Simulation summary

| Formula | Symmetry | Theory | Remark | Result |
|---|---|---|---|---|
| Y6Pd16Si7 | Fm-3m | r²SCAN | - | magnetic moment 0.00 μB/atom |
| Nd8Al3N6 | P-3m1 | r²SCAN | 4f moments left out | magnetic moment 0.00 μB/atom |
| RbSr3Cu11GaO16 | Cm | HSE | - | largest atomic moment 0.69 μB; magnetisation 0.03 T; lead of parallel spins over the best other order -102 meV per magnetic atom |
| ordered Cs0.5Rb0.5Ta2O5F | I-4m2 | r²SCAN | - | volume 16.1 Å³/atom |